Task: estimate the r²SCAN molecular dynamics result for the recoil ejection of H from the surface of clean Cu(111) surface after addition of 18.2 H/nm² (0.66 nm² slab at 0 K, outermost H launched along the outward normal, 3 bonds to substrate Cu) (remark: this method missed its lab check on differences between elements' cohesive energies; from the kinematics of one elastic head-on hit from behind, so not a sputtering threshold).
Answer: minimum He projectile energy E_min for the threshold recoil 3.77 eV, minimum Ne projectile energy E_min for the threshold recoil 13.4 eV, minimum Ar projectile energy E_min for the threshold recoil 25.2 eV, minimum Kr projectile energy E_min for the threshold recoil 51.6 eV, minimum Xe projectile energy E_min for the threshold recoil 80.1 eV and minimum incident electron energy to transfer the threshold recoil energy 1.11 keV